{"formula": "one adsorbed Au atom on an Os(0001) substrate", "xc": "transition-state theory on PBEsol with r²SCAN+rVV10's prefactor", "remark": "the same calculation in r2SCAN+rVV10 missed its lab check on barriers; only a scale, as the barrier is under 3 kT", "rate per path of hopping in the easiest direction (400 °C) [s⁻¹]": 1e+11}
{"formula": "gaseous SiEtF", "case": "name: ethylfluorosilicon", "xc": "G0W0@ωB97X-D3(BJ)//ωB97X-D3(BJ)", "remark": "not checked against measurements", "binding energy of occupied level 9 (counted from the highest, with levels of like energy grouped) [eV]": 20.9, "binding energy of occupied level 10 (counted from the highest, with levels of like energy grouped) [eV]": 24.5, "binding energy of occupied level 11 (counted from the highest, with levels of like energy grouped) [eV]": 36.7}
{"formula": "wurtzite AlN", "case": "tantalum-for-aluminum substitution, charge 0, spin 1, about C3v symmetry, nucleus: Al with 4 N at 1.87 to 1.92 Å, 2.88 Å from the atom with the most spin, mean of 3 alike", "xc": "HSE06 hybrid DFT", "remark": "the isotropic part lacks core polarization", "isotropic ²⁷Al hyperfine coupling a [MHz]": 11.5, "axial ²⁷Al hyperfine coupling b (A∥ = a + 2b) [MHz]": -0.27}
{"formula": "elementary step H2O2_ad → 2 OH_ad on Rh(111) with an O precoverage of 11.9 × 10¹⁴ atoms/cm²", "case": "supercell area of 1.01 nm²", "xc": "optB88-vdW//rev-vdW-DF2", "remark": "the same calculation in rev-vdW-DF2 missed its lab check on clean surfaces' barriers; any barrier to entering the layer is left out", "energy of the transition state relative to the gas-phase reactant [eV]": -0.35}
{"formula": "Si(110) with singly terminated top-layer atoms (7.2 per nm² carrying F instead of H, any others keeping H)", "case": "recoil ejection of F from the surface, single recoil event of 7.181 eV, F knocked outward at 0° to the surface normal, starting 0.03 Å below the highest atom, 1 F-Si bond to the substrate, 1.25 nm² supercell at 0 K", "xc": "r²SCAN molecular dynamics", "force pulling the F back (at 6.55 fs) [eV/Å]": 3.93, "force pulling the F back (at 14.22 fs) [eV/Å]": 3.24, "force pulling the F back (at 23.14 fs) [eV/Å]": 2.53, "force pulling the F back (at 33.64 fs) [eV/Å]": 1.44, "force pulling the F back (at 48.64 fs) [eV/Å]": 0.78, "force pulling the F back (at 66.64 fs) [eV/Å]": 0.34}
{"formula": "Si2CN4", "sg": "Aea2", "case": "lithium-for-silicon substitution", "xc": "DD-RSH-CAM", "distance from the Li atom to its nearest neighbour, N (charge -2) [Å]": 1.91, "displacement of the Li atom from the lattice site (charge -2) [Å]": 0.10, "distance from the Li atom to its nearest neighbour, N (charge -3) [Å]": 1.96, "displacement of the Li atom from the lattice site (charge -3) [Å]": 0.18}
{"formula": "gallium substituting for hafnium near the interface of amorphous HfO2 on amorphous InGaZnO4", "case": "distance to interface 2 = 2.0 Å, in a-HfO2, O coordination number 6", "xc": "HSE06 hybrid DFT", "remark": "one site in one model", "net spin moment (charge state -1) [μB]": 0.00, "length of the Ga atom's shortest bond, to O (charge state -1) [Å]": 1.822, "intrinsic atomic orbital (IAO) charge of the Ga atom (charge state -1) [e]": 1.04}
{"formula": "C", "sg": "Fd-3m", "case": "Pd on C's site, charge -1, spin 3/2, about Td symmetry", "xc": "r²SCAN on HSE06 geometries", "net spin on all the C atoms [electrons]": 2.18, "net spin on all the Pd atoms [electrons]": 0.82}
{"formula": "Ta", "sg": "P42/mnm", "case": "H migration by the interstitial mechanism, no tunneling, direction unspecified", "xc": "r²SCAN + harmonic transition-state theory", "remark": "this method missed its lab check on activation energies", "ratio of deuterium's diffusivity to hydrogen's (100 °C)": 0.82, "ratio of deuterium's diffusivity to hydrogen's (400 °C)": 0.77, "ratio of deuterium's diffusivity to hydrogen's (800 °C)": 0.73}
{"formula": "α-cristobalite SiO2(101) slab terminated by 2.4 Me3SiO and 2.4 OH groups per nm² of surface", "case": "C atom (in a molecule with no bond to the surface; bonded to N and 3 C; one of 2 alike) of intact adsorbed W(NtBu)2(NMe2)2, areal coverage of 0.61 per square nanometer", "xc": "r²SCAN ΔSCF on r²SCAN+rVV10 geometries", "remark": "not checked against measurements; one of several forms of this termination", "core-level C 1s binding-energy shift (relative to C bonded to N and 3 C in gaseous W(NtBu)2(NMe2)2) [eV]": -0.58, "initial-state part of the C 1s shift (relative to C bonded to N and 3 C in gaseous W(NtBu)2(NMe2)2) [eV]": -0.09, "final-state (screening) part of the C 1s shift (relative to C bonded to N and 3 C in gaseous W(NtBu)2(NMe2)2) [eV]": -0.49}
{"formula": "Y-doped rutile TiO2 with 1 Y replacing Ti and 1 interstitial Li per 16 formula units", "case": "lowest-energy ordering found, stress-free lattice, symmetry P1, ideal rutile axes chosen so that a ≤ b, single domain, mechanically clamped response at 0 K", "xc": "r²SCAN+rVV10 with PBEsol's Born charges and ε∞", "remark": "this method missed its lab check; the rutile cell can't hold a distortion that may lower it; undoped rutile TiO2 comes out much too soft", "permittivity between fields of ±1 MV/cm (along c)": 197, "polarization induced by 1 MV/cm (along c, in the stiffer sense) [μC/cm²]": 17.18, "energy density stored at 1 MV/cm (along c, in the stiffer sense) [J/cm³]": 8.37, "polarization induced by 1 MV/cm (along c, in the softer sense) [μC/cm²]": 17.52, "energy density stored at 1 MV/cm (along c, in the softer sense) [J/cm³]": 8.49}
{"formula": "supported Mn_4 cluster on 1L PtSe2 (1T polytype)", "case": "adsorbed without reacting with the surface", "xc": "HSE06+D3(BJ)//r²SCAN+rVV10", "remark": "the same calculation in r2SCAN+rVV10 missed its lab check; rests on an intact structure that is metastable against reacting with the surface; the program warned about an electronic state; its magnetic state differs between methods; the flat form isn't level", "energy of the heaped or upright form less the flat-lying form [eV]": -0.10}
{"formula": "V_As close to the interface of Al2O3 and As-terminated GaAs(001)", "case": "6.5 Å into the GaAs from interface 1, the upper As-terminated (001) face of GaAs against Al2O3, at a site bonded to 4 Ga", "xc": "HSE06 hybrid DFT", "remark": "one site in one model", "net spin moment (charge state +1) [μB]": 0.00, "shortest distance across the vacancy, Ga-Ga (charge state +1) [Å]": 2.85}
{"formula": "BAs (F-43m) with O on 3.12% of the As sites (1.1×10²¹ cm⁻³)", "case": "periodic array of neutral dopants, at the undoped r2SCAN lattice, site symmetry mm2, no spin-orbit coupling", "xc": "TASK on r²SCAN geometries", "remark": "not checked against measurements; another form is close in energy, and other methods may prefer it", "shift of the valence band edge on doping (aligned at the host's cores) [eV]": -0.122, "spectral weight kept by the valence band edge [%]": 72, "share of the valence band edge on O [%]": 2.3, "spin splitting of the valence band edge (minority minus majority) [eV]": -0.014, "shift of the conduction band edge on doping (aligned at the host's cores) [eV]": 0.054, "spectral weight kept by the conduction band edge [%]": 60}
{"formula": "reaction Zr(CH3)2Cp2* → Zr(CH3)2(Cp)* + (Cp)* on Al-terminated D023-ZrAl3(110)", "xc": "optB88-vdW//rev-vdW-DF2", "remark": "the same calculation in rev-vdW-DF2 missed its lab check; the barrier may be far too high, as the path may not begin at the reactant's lowest pose; the saddle is mainly another motion than the bond's breaking", "activation barrier from the adsorbed reactant [eV]": 1.29, "energy of the transition state relative to the gas-phase reactant [eV]": 0.46}
{"formula": "Ga(OH)2(H2O)-PH2 + H2O2 reaction in water (Ga–P bond oxidation, cluster model of GaP)", "case": "6 more waters included explicitly, 1 mol dm⁻³ etchant, oxidation proceeds stepwise", "xc": "LC-ωPBE-D3(BJ)/SMD//B3LYP-D4", "remark": "this method missed its lab check; the change with temperature is unreliable; the metal has fewer neighbors than in many solids, so may react far more easily than its film; the metal may hold too few waters; ωB97M-V's barriers on metals are below measured ones", "log10 of the Eyring rate per bond in s⁻¹ (80 °C, 1 mol/L of etchant)": -5.0}
{"formula": "initially bare anatase TiO2(001) surface at an adsorbed HCl coverage of 0.8 nm⁻²", "case": "1.28 nm² supercell", "xc": "r²SCAN+rVV10", "remark": "a rebuilt layer, which a real surface needn't reach; the starting surface has a lower form", "mean Bader charge (added Cl bonded to 1 Ti) [e]": -0.61, "mean Cl-Ti bond length (added Cl bonded to 1 Ti) [Å]": 2.290}
{"formula": "ZnO (P63mc) at a doping level of 1.2×10²¹ cm⁻³ (2.78% substitution of Zn by P)", "case": "periodic array of neutral dopants, undoped r2SCAN lattice, site symmetry m, no SOC", "xc": "r2SCAN meta-GGA", "remark": "not checked against measurements; another form is close in energy, and other methods may prefer it", "band velocity relative to the undoped band's (corrected for the array's band folding, at the Fermi surface)": 0.92, "spectral weight kept by the unfolded band (at the Fermi surface) [%]": 88, "share of the band on P (at the Fermi surface) [%]": 2.3, "share of the band on the replaced atom before doping (at the Fermi surface) [%]": 1.2}
{"formula": "TiTaN2", "sg": "I41/amd", "case": "Sn migration by the vacancy mechanism, an ordered alloy, on N's site, paired with a vacancy of N", "xc": "r2SCAN meta-GGA", "remark": "not checked against measurements", "solute-vacancy binding energy (positive if they attract) [eV]": 0.48}
{"formula": "As solute at the Σ3 (111)[1-10] STGB in fcc Cu", "case": "Cu substitutional site, 2.1 Å off the boundary plane, 1 solute/0.66 nm²", "xc": "r2SCAN meta-GGA", "remark": "this method missed its lab check", "segregation energy from a substitutional site in bulk Cu (negative if bound) [eV]": 0.00}
{"formula": "clean cubic TaN(100) in a distorted geometry", "case": "O atom (bonded to H and C, and to Ta of the surface) of intact adsorbed CF3COOH, areal coverage of 0.65 per square nanometer", "xc": "PBEsol ΔSCF on r²SCAN+rVV10 geometries", "remark": "not checked against measurements; the thin slab distorts; the surface is metastable, as it has a lower form; the slab is probably too thin, so it may be 0.4 eV off", "core-level O 1s binding-energy shift (relative to O bonded to H and C in gaseous CF3COOH, after adding the adsorbate-free surface's work function) [eV]": -4.57}
{"formula": "sinoite (Si2N2O)", "case": "nitrogen–boron defect pair (N_O–B_Si), charge 0, spin 1, about C1 symmetry, nucleus: B with 4 N at 1.55 to 1.59 Å, part of the defect, 1.59 Å from the atom with the most spin", "xc": "HSE06 hybrid DFT", "remark": "in a test radical the isotropic part was over 25% off the all-electron value", "isotropic ¹¹B hyperfine coupling a [MHz]": -15.3, "axial ¹¹B hyperfine coupling b (A∥ = a + 2b) [MHz]": 2.39}
{"formula": "subsurface O interstitial in Ru(10-10)", "case": "7 O adatoms per cell (10.1 nm⁻²), the most weakly bound one moved to its preferred site between 2.15 and 4.3 Å deep while the rest remain adsorbed", "xc": "rev-vdW-DF2", "remark": "this method missed its lab check on pure metals; metastable, as a structure with another adatom moved lies lower", "energy relative to O on the surface [eV]": 3.09}
{"formula": "monoclinic Ga2O3", "case": "lithium–calcium defect pair (Li_i–Ca_Ga), charge +1, spin 1/2, on the Ga site with 6 O at a mean 2.00 Å, about C1 symmetry, nucleus: O with 3 Ga at 1.86 to 1.95 Å, 2.77 Å from the atom with the most spin", "xc": "HSE06 hybrid DFT", "isotropic ¹⁷O hyperfine coupling a [MHz]": -7.37, "axial ¹⁷O hyperfine coupling b (A∥ = a + 2b) [MHz]": -7.01, "quadrupole coupling eQVzz/h of ¹⁷O [MHz]": 6.77, "field-gradient asymmetry η": 0.13, "net spin on the atom (in its Voronoi cell) [electrons]": 0.037, "net s spin on the atom (in its PAW sphere) [electrons]": 0.001}
{"formula": "single He atom inserted into amorphous Ru50Ta50", "case": "single configuration, highest saddle point along the easiest infinite (percolating) pathway, Ta/Ta/Ru neighbours at 1.81/2.08/2.27 Å, no zero-point correction", "xc": "r2SCAN meta-GGA", "remark": "not checked against measurements; for H in metallic glasses such barriers are mostly above the measured ones; a learned potential made the glass", "activation energy of permeation (per atom, from He gas) [eV]": 4.09, "activation energy of diffusion [eV]": 1.70}
{"formula": "amorphous In-Ga mixed oxide with a molar In-to-Ga ratio of 2:1", "case": "O atom (neighbours Ga at 1.90 Å (which has 5 O), Ga at 1.98 Å (6 O), In at 2.25 Å (6 O), In at 2.29 Å (6 O)), pristine, quenched model 2, 1 eV broadening, energies calibrated against the measured ZnO peak", "xc": "r²SCAN with half a core hole", "remark": "such values missed their lab check; a learned potential made the glass", "onset of the O K-edge absorption (where the cross-section reaches 0.25 Mb) [eV]": 532.38, "centroid of the O K-edge absorption (over 528 to 548 eV) [eV]": 539.05, "peak energy of the O K-edge absorption (1st of 2 peaks) [eV]": 535.1, "peak energy of the O K-edge absorption (2nd of 2 peaks) [eV]": 540.5}
{"formula": "amorphous Ga-Zn mixed oxide with a molar Ga-to-Zn ratio of 2:1", "case": "O atom (bonded to 2 Ga and 1 Zn; 3.92 Å from the defect) at interstitial H (charge -1; as a hydroxyl; nearest metals Ga at 2.4 Å, Ga at 2.4 Å, Ga at 2.7 Å, Zn at 2.8 Å and Ga at 3.1 Å)", "xc": "LAK on r²SCAN geometries", "remark": "such values missed their lab check; a learned potential made the glass; metals trap two of the electrons; includes a lasting rearrangement of the glass", "quadrupole coupling C_Q of ¹⁷O [MHz]": 4.89}
{"formula": "wurtzite GaN with Mg on 8.33% of the cation sites and Ti on 8.33% of the cation sites", "case": "(0001) film at 0% biaxial strain, one quasi-random Ga40Mg4Ti4N48 cell, lowest unconstrained path found for polarization reversal in 48 formula units", "xc": "HSE06 on r²SCAN+rVV10 geometries", "remark": "not checked against measurements", "switching barrier [meV per formula unit]": 95.9}
{"formula": "bare NiAl(110)", "case": "ordered monolayer of the carboxylic acid C7HF5O2 (R-COOH → RCOO* + ½ H2, R = pentafluorophenyl), 3.46 molecules per nm², 2 per cell", "xc": "BEEF-vdW on rev-vdW-DF2 geometries", "remark": "not checked against measurements", "reaction energy per molecule (from the uncoated surface and the gas, negative if favourable) [eV]": -1.78, "work function of the uncoated surface [eV]": 4.91}
{"formula": "SiO2-covered Si(001)", "case": "O atom (bonded to 2 Si at 1.63 to 1.64 Å with an angle of 149°; 1.6 Å from the defect's centre; 0.7 Å into the Si from the interface) at a Si dangling bond (backed by two Si and one O) (charge 0; spin moment 1 μB; 1.3 Å into the Si from the interface) in a stack", "xc": "PBEsol ΔSCF on HSE06 geometries", "remark": "atoms' shifts narrowly missed their lab check; one small model of the interface; includes this model's interface dipole", "initial-state part of the O 1s shift (relative to the mean line inside the amorphous SiO2 without the defect) [eV]": 0.01, "final-state (screening) part of the O 1s shift (relative to the mean line inside the amorphous SiO2 without the defect) [eV]": -1.53}
{"formula": "amorphous In-Ga oxide (In:Ga = 1:5)", "case": "O atom (bonded to 2 In and 1 Ga; 3.83 Å from the defect) at an O vacancy (charge +2; the missing O was bonded to 1 In and 2 Ga; nearest metals Ga at 2.2 Å, Ga at 2.4 Å, Ga at 2.8 Å, Ga at 2.8 Å and In at 2.9 Å)", "xc": "LAK on r²SCAN geometries", "remark": "such values missed their lab check; a learned potential made the glass", "quadrupole coupling C_Q of ¹⁷O [MHz]": 4.76}
{"formula": "HfO2", "sg": "Pca21", "case": "F on O's site next to Si on Hf's site, charge 0, spin 1/2, on the O site with 3 Hf at a mean 2.10 Å, about C1 symmetry, nucleus: O with 3 Hf at 2.06 to 2.11 Å, 3.0 Å from the atom with the most spin", "xc": "HSE06 hybrid DFT", "remark": "this charge is never the stable one; the electron may be partly the host's own", "net p spin on the atom (in its PAW sphere) [electrons]": 0.016}